Computed values

Compound	Symmetry	System	Functional	Remark	Result
a rearranged form of bare β-Si3N4(0001), after replacing 2.7 N per nm² by 3 F each	-	1.50 nm² cell	r²SCAN+rVV10	a rebuilt layer, which a real surface needn't reach; from a provisional projection; this coverage is unstable against its neighbours, or a lower structure was missed	initial mean ICOHP of intact Si–N backbonds, surface Si later bonded to 1 added F -7.54 eV; mean ICOHP per intact Si–N back bond in the modified surface, surface Si carrying 1 added F -8.12 eV
C atom in an interstitial site of the asymmetric 22° (10 -9 -1 7)/(5 -11 6 7) GB in hcp Ru	-	site ranked 42 of 101 from the most stable by a learned potential, 0.84 solute atoms per nm²	PBEsol	not checked against measurements; the solute changed the boundary's structure	E_seg relative to the most stable site in bulk Ru (negative if bound) -0.76 eV
BBr3 on hydroxylated α-Al2O3(0001) with 15.3 bridging OH per nm²	-	coverage 0.73 per nm², intact	RPBE-D3//r²SCAN+rVV10	not checked against measurements; a bond of the surface opens	adsorption energy (negative if bound) -1.45 eV
isolated Pd⁰–Pd⁰ atom pair	-	lowest electronic state found, relative to the separate atoms	scalar-relativistic r²SCAN	not checked against measurements	E_int at R = 0.8 Å 570.7 eV; E_int at R = 0.9 Å 341.3 eV; E_int at R = 1 Å 212.1 eV; E_int at R = 1.1 Å 135.4 eV; E_int at R = 1.2 Å 86.59 eV; E_int at R = 1.3 Å 55.23 eV
amorphous InGaZnO_x (In/Ga/Zn molar ratio 3/1/2)	-	O atom (bonded to 2 In, 1 Ga and 1 Zn at 1.85 to 2.27 Å), defect-free, quenched sample 1	LAK on r²SCAN geometries	such values missed their lab check; a learned potential made the glass	¹⁷O quadrupole coupling C_Q (eQV_zz/h) 2.98 MHz
low-density amorphous InGaZnO4 (5.24 g/cm³)	-	O atom (bonded to 1 In, 1 Ga and 2 Zn; 2.89 Å from the defect) at interstitial H (charge -1; as a hydroxyl; nearest metals Zn at 2.7 Å, In at 2.7 Å, Ga at 3.0 Å, Ga at 3.1 Å and In at 3.2 Å)	r2SCAN	not checked against measurements; a learned potential made the glass; metals trap two of the electrons, and in HSE06 such forms are almost never as stable as charge +1; includes a lasting rearrangement of the glass; without the cell's charged background, about 0.2 eV higher per unit of positive charge; with the core hole its sign may differ	initial-state ΔBE(O 1s) vs. the O mean in the defect-free film 0.04 eV; O 1s binding energy shift in the initial-state approximation, relative to the same atom without the defect -0.24 eV
Pca2₁ HfO2 with 12.5% Eu on cation sites, compensated by vacancies on 3.12% of O sites	-	stress-free, one quasi-random Hf28Eu4O62 cell	r²SCAN+rVV10	-	mean strain-clamped static permittivity, electronic plus ionic 22.2; clamped static relative permittivity along a (long axis) 19.5; ε22^S (static) 22.5; static relative permittivity εr along the polar c-axis at constant strain 24.6
slab model of the cubic HfO2 (100) surface (Fm-3m, free-standing, 8 cation layers)	-	bare, held to its symmetry	HSE06 on r²SCAN+rVV10 geometries	this method missed its lab check; keeps its phase only while its symmetry is held; the k-mesh can miss a band edge	ionisation energy I from bulk Ev (mean of top and bottom faces) 8.88 eV
Si(100)-(2×1):Cl with one Cl per dimer atom	-	etch step (*Si)2SiCl2 + H2O(g) → (*Si)SiCl2(OH) + *SiH (H2O breaking the Si-Si back bond; once the site has reacted with 1 Cl2), 1.18 nm² cell	r²SCAN+rVV10	this method missed its lab check on barriers; includes the strain of a crowded layer	activation energy from the adsorbed state 0.28 eV; TS energy relative to isolated reactants 0.10 eV; reverse activation energy 1.72 eV; overall Ea (max. rise from any state to a later state) 0.28 eV
the L12 Al3Sc(111) / CsCl-type IrAl(110) junction	-	listed from the bottom up, matched at 5:12 surface cells, strained by up to 1.8%, each crystal's close-packed rows turned from the last one's by 19°	r2SCAN	an idealized interface; a layer is distorted or partly rebuilt	interlayer spacing (between the lower Al3Sc and the upper IrAl) 2.25 Å; shortest Al-Al distance (between the lower Al3Sc and the upper IrAl) 2.66 Å; shortest Al–Ir bond length across the Al3Sc(bottom)/IrAl(top) interface 2.48 Å; shortest Sc–Al bond length across the Al3Sc(bottom)/IrAl(top) interface 2.75 Å; shortest Sc–Ir bond length across the Al3Sc(bottom)/IrAl(top) interface 2.58 Å
Cu2O(100) surface bearing 5.6 bridging OH groups per nm², representing the native oxide of copper	-	reaction Mo(C6H6)2 → C12H11Mo* + H* (by C-H scission), 1.43 nm² cell	r²SCAN+rVV10	-	Bader charge on the reacting Cu atom in the transition state 0.46 e; Bader charge on the reacting O atom in the transition state -1.20 e; Bader charge on the reacting C atom in the transition state -0.43 e; Bader charge on the reacting H atom in the transition state 0.45 e
Si vacancy with added 3 H near the interface of SiO2 on Si(001) (model 3)	-	3.4 Å into the Si from interface 1	r2SCAN	one site in one model; a nearby site is lower; a lower state of another sort isn't counted; includes a wider rearrangement of the stack; not checked against measurements	passivation reaction energy referenced to molecular H2 (EF at Si mid-gap, negative = exothermic) -1.94 eV
surface vacancy on fcc Cu(110)	-	ideal cut	r2SCAN	not checked against measurements	Vineyard prefactor for hopping across [-110] 24 THz; magnitude of the imaginary phonon frequency at the diffusion saddle point, across [-110] 1.5 THz
aqueous [Ta(C2H3O2)2(OH)3]	-	distorted pentagonal bipyramidal, singlet, ligand bound by 4 carboxyl O; ligand, in any protonation state: acetate	B3LYP-D4/C-PCM with no outer waters	-	minimum Ta–O_carboxyl bond distance 2.183 Å; longest Ta–O(carboxyl) bond length 2.247 Å; min. bond length (Ta-OH) 1.922 Å; longest Ta–OH bond 1.928 Å
gaseous WO2H	-	name: hydridodioxotungsten	ωB97X-D3(BJ)	-	distance from the tungsten centre to a ligand oxygen atom 1.694 Å; distance between W and H 1.737 Å; H–W–O angle 110 deg; O–W–O interatomic angle 111 deg
shorted HfO2 FeCAP (Pca21 phase, (001) orientation) with RuAl(110) on both sides	-	8 cation planes thick, CsCl-type RuAl strained to fit the film, abrupt single-domain model, polarization counted from cubic fluorite	TASK on r²SCAN+rVV10 geometries	the same calculation in r2SCAN+rVV10 missed its lab check; includes any change in the interface's bonding	change in electron Schottky barrier height on polarization reversal (P away from minus toward the electrode) -0.49 eV
an interstitial N2 molecule in amorphous In-Ga oxide (In:Ga = 1:2)	-	at a site beside a void where it rests at charge 0 as an N2 molecule, with N bonded to no metal, and N bonded to no metal, Fermi level at the conduction band minimum, against N2 gas	HSE06 (relaxed in HSE06)	a learned potential made the glass; not checked against measurements; without dispersion; one site in one model; includes a lasting rearrangement of the glass	energy of formation for charge state 0 2.00 eV
W-for-Si substitution at the (112)[1-10] symmetric tilt grain boundary in MoSi2 with the C11b structure	-	one solute atom per 0.82 nm²	r2SCAN	not checked against measurements; the solute relaxes over 1 Å off that site	impurity segregation energy at the most favourable site with respect to a substitutional lattice site in bulk MoSi2 (negative = exothermic) -2.52 eV
gaseous TiF2Cl	-	name: chlorodifluorotitanium	r²SCAN-D4//ωB97X-D3(BJ)	not checked against measurements	adiabatic ionisation potential (AIP) 8.92 eV; VEA 1.00 eV
the Σ43 (761)[-111] symmetric tilt grain boundary in bcc W	-	-	r2SCAN	this method missed its lab check	grain boundary energy per unit area 2.185 J/m²; excess volume per area, ΔV/A 0.18 Å
amorphous gallium-zinc oxide (5:1 Ga:Zn)	-	Zn atom (bonded to 4 O at 1.94 to 2.04 Å), defect-free, quenched sample 2	r²SCAN with semicore states	such values missed their lab check; a learned potential made the glass	⁶⁷Zn quadrupolar coupling constant C_Q -17.6 MHz
t-ZrO2 (100) slab in vacuum (P42/nmc, 8 cation layers)	-	indexed on a 3.6 × 3.6 × 5.2 Å cell, with 1 × (O added as a peroxide) on each face per 37 Å² cell	r²SCAN on r²SCAN+rVV10 geometries	not checked against measurements; it may have no barrier to the lower form; rough, as the bare film leaves this phase; only metastable	peroxide formation energy per added O, referenced to the clean slab and O2 (negative = exothermic) 0.777 eV
charge-compensated La/Si co-doped polar orthorhombic Hf0.5Zr0.5O2 (Pca2_1) with La on 6.25% and Si on 3.12% of cation sites and vacancies on 1.56% of O sites	-	stress-free, one quasi-random Zr15Hf14La2SiO63 cell, uniform polarization reversal through the tetragonal structure	PBEsol	not checked against measurements; includes an atom's hop to another site	ΔEsw (switching barrier) 33.5 meV per formula unit; end-point energy difference of the switching path (final minus initial) at fixed dopant arrangement -9.4 meV per formula unit; spontaneous polarization Ps (half the switched charge along c) 46.3 μC/cm2
3C-SiC	F-43m, #216	silicon-on-carbon antisite defect, in its lowest form at each charge	r2SCAN	not checked against measurements	(0/+1) defect level above the top of the valence band 0.10 eV; dε(+1/0)/dP, referenced to the VBM 5 meV/GPa; pressure coefficient of the (+1/0) transition level relative to the conduction band, as depth below the CBM -8 meV/GPa